compound	symmetry	system	method	remark	result
clean GaN(0001) surface with gallium adatoms in a (2×2) arrangement	-	neutral In atom on Ga's site, 1.05 nm² surface cell	RPBE//r²SCAN+rVV10	r2SCAN+rVV10 missed its lab check	segregation energy from the fifth atomic layer to an adatom's place (negative if favourable) -1.45 eV; segregation energy from the fifth atomic layer to the top atomic layer (a site that bears an adatom) (negative if favourable) -0.82 eV; segregation energy from the fifth atomic layer to the top atomic layer (a threefold site) (negative if favourable) -0.59 eV; relative energy of the impurity in the third vs. the fifth atomic layer (negative if the third is more stable) -0.03 eV
cubic NiAl (nickel monoaluminide)	Pm-3m	tensile axis [111], superimposed isotropic tension held at 2 GPa, remaining stresses relaxed, with the hydrostatically expanded crystal as the stress and strain reference	DFT (PBEsol)	past the first instability in r2SCAN	true stress at 12.5% elongation 20.0 GPa; true stress at 15% elongation 20.9 GPa; true stress at 17.5% elongation 21.5 GPa; true stress at 20% elongation 21.9 GPa; true stress at 22.5% elongation 22.1 GPa; true stress at 25% elongation 22.1 GPa
hydroxylated monoclinic HfO2(-111), with 2.3 terminal OH and 2.3 bridging OH per nm²	-	C atom (bonded to 2 H, C and Ru; one of 2 alike) of intact adsorbed tricarbonyl(2,3-dimethylbutadiene)ruthenium, coverage 0.76 per nm²	r²SCAN+rVV10	-	bonded C–H distance 1.08 Å; C–C bond length 1.44 Å; bonded C–Ru distance 2.21 Å; height along the surface normal, measured from the adsorbate-free slab's topmost heavy atom 4.3 Å
CH3-terminated α-cristobalite SiO2(101) (4.9 Si-CH3/nm²)	-	surface C atom (bonded to 3 H, and to O of the adsorbate; 0.9 Å above the adsorbate-free surface's top heavy atom) beside reacted O2 (turned into CH3O2 (with CH3 from the slab, on Si)), adsorbed at an areal density of 0.61/nm²	r²SCAN ΔSCF on r²SCAN+rVV10 geometries	its lab check passed, but had no case like this; other products may be lower	C 1s binding energy (referenced to the vacuum level of the adsorbate-free surface, calibrated to one measured line) 291.53 eV
the reaction MoCp(NO)* → Mo(NO)* + (Cp)* on Mo(321)	-	-	harmonic transition-state theory on r²SCAN+rVV10//rev-vdW-DF2	the same calculation in rev-vdW-DF2 missed its lab check on barriers; a ligand is bound by another atom than usual; DFT didn't follow the whole path	log10 of the reverse reaction rate per site in s⁻¹ at unit coverages and 300 °C 2.3
gaseous Te(SiH3)⁺	-	triplet, cation of: (silyl)tellurium	ωB97X-D3(BJ)	-	internuclear separation R(Te–Si) 2.563 Å
gas-phase abstraction from RhCl(PF3)2 by atomic hydrogen to form Rh(PF3)2 and HCl	-	-	ωB97M-V//ωB97X-D3(BJ)	this method missed its lab check on transition metals' reaction enthalpies	ΔHr(T = 298 K) -78.5 kJ/mol; ΔrG(100 °C, 1 bar) -96.9 kJ/mol; ΔrG(200 °C, 1 bar) -102.0 kJ/mol; ΔrG(300 °C, 1 bar) -106.9 kJ/mol; ΔrG(400 °C, 1 bar) -111.6 kJ/mol
cubic W (wolfram)	Im-3m	C–vacancy complex	r²SCAN+rVV10 on rescaled r²SCAN geometries	not checked against measurements	log10 of the vacancy concentration per host atom required to trap 50% of the C at 100 °C -30.0; log10 of the vacancy concentration per host atom required to trap 50% of the C at 400 °C -16.8; log10 of the vacancy concentration per host atom required to trap 50% of the C at 800 °C -10.7
inward migration of C at the NiSi2(111) surface with Si termination	-	2.0 C atoms per nm², from the lowest-energy adsorption site to the lowest-energy subsurface site at depth ≤ 2.58 Å	rev-vdW-DF2	not checked against measurements	overall barrier height excluding zero-point energy 0.77 eV; change in the energy barrier on including zero-point energy -0.02 eV; frequency factor at 300 °C 8.1e+12 s⁻¹
amorphous In-Ga-Zn oxide (In:Ga:Zn = 3:1:2)	-	In atom (bonded to 5 O; 3.99 Å from the defect) at an O vacancy (charge +2; the missing O was bonded to 2 In and 2 Zn; nearest metals Zn at 1.9 Å, In at 2.2 Å, In at 2.3 Å, Zn at 2.5 Å and In at 3.6 Å)	LAK on r²SCAN geometries	such values missed their lab check, which had only other elements; a learned potential made the glass	¹¹⁵In NQCC (C_Q) -166 MHz
rearranged MoH2F⁺ → MoHF⁺ + H (gas phase)	-	-	ωB97M-V//ωB97X-D3(BJ)	not checked against measurements	dissociation energy D_0 2.90 eV
CO2 adsorbed on the clean Cu2O(111) surface	-	molecular adsorption, coverage 0.81 nm⁻²	r²SCAN+rVV10	distant slab atoms move, so it may depend on the cell's size; the surface is metastable, as it has a lower form	adsorption energy (negative if bound) -0.38 eV
a-InGaZnO4 obtained at a quenching rate of 270 K ps⁻¹	-	O atom (bonded to 1 In and 2 Ga; 2.57 Å from the defect) at an O vacancy holding one H (charge +1; as H on metal; the missing O was bonded to 2 In and 1 Ga; nearest metals Ga at 1.9 Å, In at 2.3 Å, In at 2.6 Å, Zn at 2.8 Å and In at 3.1 Å)	LAK on r²SCAN geometries	such values missed their lab check; a learned potential made the glass	C_Q (e²qQ/h) of ¹⁷O 5.02 MHz
OH/4H-SiC(0001) (1 OH on every top-layer Si)	-	Hf atom (bonded to 4 O, and to 3 O of the surface) of intact adsorbed Hf(OMe)4, adsorbed at an areal density of 1.02/nm²	r²SCAN ΔSCF on r²SCAN+rVV10 geometries	its lab check passed, but had no case like this; an idealized termination; its calibration, in a metal, may not carry over; less sure for a transition metal in a compound	Hf 4f7/2 binding energy (referenced to the vacuum level of the adsorbate-free surface, calibrated to one measured line) 20.97 eV
gaseous FeCp(SiH3)(CO)⁻	-	doublet, anion of: carbonyl(cyclopentadienyl)(silyl)iron	ωB97X-D3(BJ)	-	stockholder (Hirshfeld) charge on Fe -0.07 e; charge on the Cp moiety from Hirshfeld population analysis -0.31 e; summed Hirshfeld charge of the atoms in the silyl ligand -0.34 e; charge on the carbonyl ligand from Hirshfeld population analysis -0.27 e; unpaired spin population on iron from Hirshfeld analysis 1.09; Hirshfeld spin density on the cyclopentadienyl ligand 0.02
thermal ALD of iridium on Ir(111) from (1,5-cyclooctadiene)(cyclopentadienyl)iridium and (CH3)2NNH2	-	doses: 10 Pa for 2 s then 100 Pa for 10 s, with 5 s purges, cod: 1,5-cyclooctadiene	a mean-field microkinetic model on rev-vdW-DF2 (worse than guessing on published processes)	this model missed its lab check; the model has no sink for the precursor's carbon, so any that stays limits growth; no growth of Ir, with solid C favoured; that may be false, as this functional puts deposition too far uphill	net Ir gain per ALD cycle at a substrate temperature of 100 °C 0.00 atoms/nm²; net Ir gain per ALD cycle at a substrate temperature of 200 °C 0.00 atoms/nm²; net Ir gain per ALD cycle at a substrate temperature of 300 °C 0.00 atoms/nm²; net Ir gain per ALD cycle at a substrate temperature of 400 °C 0.00 atoms/nm²
bare Ru(0001) slab	-	reaction AlMe2(OiPr) → AlMe(OiPr)* + Me* (AlMe2(OiPr) = isopropoxodimethylaluminium) at a full inhibitor layer of (dimethylamino)trimethylsilane (bound by SiMe3(NMe2) → SiC5H14N* + ½ H2; 1.9 per nm²), less one molecule per cell,, 1.57 nm² supercell	optB88-vdW//r²SCAN+rVV10	not checked against measurements; an unconfirmed saddle	energy of the transition state with respect to the separated reactants -2.21 eV
short-circuited thin-film capacitor of (001)-oriented P4mm BaTiO3 contacted by the SrO planes of two SrRuO3(001) electrodes	-	17 cation layers, TiO2-terminated, -1% biaxial strain, cubic perovskite SrRuO3 strained to match the film, abrupt interfaces, single domain, layers numbered from the interface the polarization points away from	r²SCAN+rVV10	not checked against measurements	average Bader charge of the cations in cation plane 13 2.29 e; average Bader charge of the cations in cation plane 14 1.56 e; average Bader charge of the cations in cation plane 15 2.30 e; average Bader charge of the cations in cation plane 16 1.56 e; average Bader charge of the cations in cation plane 17 2.28 e
an isolated pair of neutral Ne and Hg atoms	-	lowest electronic state found, relative to the separate atoms	scalar-relativistic ωB97M-V	not checked against measurements	interaction energy at a separation of 2 Å 1.933 eV; interaction energy at a separation of 2.2 Å 0.946 eV; interaction energy at a separation of 2.4 Å 0.461 eV; interaction energy at a separation of 2.6 Å 0.219 eV; interaction energy at a separation of 2.8 Å 0.098 eV; interaction energy at a separation of 3 Å 0.039 eV
B1-MgO/B1-BeO (001) superlattice	-	4 and 2 cation planes in turn, stress-free, space group Pmn21	r²SCAN+rVV10	not checked against measurements; the rock-salt cell is probably only metastable	fraction of O character at the top of the valence band 0.97; oxygen character of the conduction-band-edge states 0.53; magnesium character of the conduction-band-edge states 0.41; beryllium character of the conduction-band-edge states 0.06
α-aluminum(III) oxide	R-3c	cobalt at an interstitial site, total magnetization (μB): 2 for q = +3, 3 for q = +2, metastable minimum for q = +3	DD-r²SCAN	a lower electronic state was found; such barriers missed their lab check, and real ones can be far lower	nonradiative hole capture barrier in the Marcus approximation, charge state +2 before capture 0.00 eV
NH2/NH3-terminated AlN(0001), with NH2 on 3/4 and NH3 on 1/4 of the topmost Al atoms	-	reaction N-H* + HfCpCl3 → N-Hf(C5H5)Cl2* + HCl (HfCpCl3 = trichloro(cyclopentadienyl)hafnium), 1.00 nm² supercell	ωB97M-V//r²SCAN+rVV10	not checked against measurements; the adsorbed by-product has given its proton to another atom; the polar slab has an unscreened field	reaction energy to the adsorbed products, relative to the separated reactants -0.05 eV; product desorption energy -0.10 eV
gas-phase reaction Al(CH2CHCH2)(N(CH3)2)2 → Al(N(CH3)2)2 + CH2CHCH2	-	-	optB88-vdW//PBE0-D3(BJ)	not checked against measurements	ΔHr(T = 298 K) 258.4 kJ/mol
AlH3(N(CH3)3) adsorbed on Al-terminated Al3Ti(110)	-	-	optB88-vdW//rev-vdW-DF2	the same calculation in rev-vdW-DF2 missed its lab check on binding energies	harmonic Gibbs free energy of adsorption at 10 Pa and 200 °C -0.04 eV; harmonic Gibbs free energy of adsorption at 10 Pa and 300 °C 0.23 eV; harmonic Gibbs free energy of adsorption at 10 Pa and 400 °C 0.51 eV